Computed values

compound, symmetry, system, theory, remark, surface energy [J/m2]
lithium calcium aluminium fluoride(11-20) surface, #149, d_slab = 7.5 Å, PET-OMAD-S (machine-learned potential), -, 0.7
lithium bismuthate(11-20) surface, #167, d_slab = 10.8 Å, DFT-LDA, -, 1.4
Hf2TiC3, I4/mmm, "(110) surface, 6.8 Å film", GGA-PBEsol, -, 1.9
WC-type NbN, P-6m2, "(11-20) surface, 10.3 Å film", revPBE, doubtful: it includes the strain energy of another functional's geometry, 2.8
platinum ditelluride(10-10) surface, #164, d_slab = 7.0 Å, AM05, -, 0.5
CoAu, P4/mmm, "(110) surface, 9.8 Å film", EAM (force field), -, 1.4
Pb₃C₂Ge(11-20) surface, #156, d_slab = 6.0 Å, PET-MAD-S 1.6 (machine-learned potential), -, -0.1
BeCdSSe(11-20) surface, #160, d_slab = 7.7 Å, GGA-PBEsol, -, 0.4